| Compound | Space group | System | Method | Atomic volume [A^3/atom] |
|---|---|---|---|---|
| MgMnAlH6 | F-43m | - | r²SCAN | 6.6 |
| K2Ni(CO3)2 | C2/m | - | PBE | 15.9 |
| MgPt2O4 | I41/a | without spin polarization | r²SCAN | 11.4 |
| Mg2AlNbO6 | R3 | - | r²SCAN | 10.2 |